Calculated properties

Formula, Space group, System, Functional, N(E) within ~0.2 eV of EF [states/eV per atom], Spin polarization near EF [%], max. atomic spin moment ms [μ_B]
Sr2Cu2CoO2S2, I4/mmm, "(1 0 0) facet, d_slab = 7.6 Å", DFT (PBEsol), 0.422, -78.16, 2.101